{"compound": "clean Si-Co-Si trilayer-terminated CoSi₂(111)", "system": "surface Si atom (bonded to 3 Co and Si, and to N of the adsorbate; level with the adsorbate-free surface's top heavy atom) beside intact adsorbed Sn(NMe2)4, at a coverage of 0.91/nm²", "method": "PBEsol ΔSCF on r2SCAN+rVV10 geometries", "remark": "its lab check passed, but had no case like this; partly dissociated, with a bond stretched by over 18%; at best metastable, as a reacted form is lower", "core-level Si 2p3/2 binding energy (from the Fermi level, calibrated to one measured line) [eV]": 99.53, "core-level Si 2p3/2 binding-energy shift (relative to the substrate's own line) [eV]": -0.05}
{"compound": "a 6-atom Mo cluster on bare MgO(100)", "system": "lowest form found, unreacted with the surface", "method": "DFT (PBEsol)", "remark": "the same calculation in r2SCAN+rVV10 missed its lab check; the program warned about an electronic state", "energy to detach one atom as an isolated adatom [eV]": 5.05}
{"compound": "gas-phase reaction CH3CH2CH2N(CH3)CH3 → CH3N(CH2)CH3 + C2H5", "method": "ωB97M-V//PBE0-D3(BJ)", "remark": "not checked against measurements", "reaction enthalpy at 298 K [kJ/mol]": 331.0}
{"compound": "acid hydrolysis of the Si–N bond of Si(NH₂)₂-NH in the Si(NH₂)₂NH(SiH₂NH)₂ ring (silicon nitride cluster model) with H₃O⁺ in aqueous solution", "system": "3 additional explicit water molecules, 1 M etchant, associative mechanism", "method": "ωB97M-V/SMD//B3LYP-D4", "remark": "this method missed its lab check", "electronic energy of the third intermediate relative to the separated reactants (adduct) [kJ/mol]": -144.3, "electronic energy of the fourth transition state relative to the separated reactants (H transfer) [kJ/mol]": -76.7, "electronic energy of the fourth intermediate relative to the separated reactants (adduct) [kJ/mol]": -78.2, "electronic energy of the fifth transition state relative to the separated reactants (H transfer) [kJ/mol]": -75.7, "electronic energy of the fifth intermediate relative to the separated reactants (adduct) [kJ/mol]": -100.5, "electronic energy of the sixth transition state relative to the separated reactants (Si-N breaks) [kJ/mol]": -89.4}
{"compound": "the gas-phase dissociative ionization e⁻ + Zr(O)H → ZrH + O⁺ + 2 e⁻", "method": "CCSD(T)//ωB97X-D3(BJ)", "remark": "not checked against measurements; some of this molecule's thresholds have a large triples correction; a ground state's spin is unsure", "thermochemical threshold energy at 0 K [eV]": 21.67}
{"compound": "SiC", "space_group": "P63mc", "system": "Ge on C's site at the stacking fault (4,1) on (0001), 4H polytype, Zhdanov numbers counted towards the Si face, charge 0", "method": "r2SCAN (VASP)", "remark": "not checked against measurements", "segregation energy (on the site nearest the fault plane, negative if bound, from the bulk's hexagonal site) [eV]": 0.019, "segregation energy (on the lowest site near the fault, negative if bound, from the bulk's hexagonal site) [eV]": -0.017}
{"compound": "B2 RhZn", "method": "RPBE + Boltzmann transport with electron-phonon scattering", "remark": "the same calculation in r2SCAN missed its lab check", "phonon-limited resistivity at 295 K [μΩ cm]": 5.64, "electron mean free path at 295 K, as ρλ over the phonon-limited resistivity [nm]": 13.5}
{"compound": "the product complex of the gas-phase ligand exchange NbF5 + Si2H6 → NbHF4 + SiH3SiH2F", "system": "singlet", "method": "ωB97M-V//ωB97X-D3(BJ)", "remark": "not checked against measurements", "enthalpy at 298 K relative to the separated reactants [kJ/mol]": 11.5}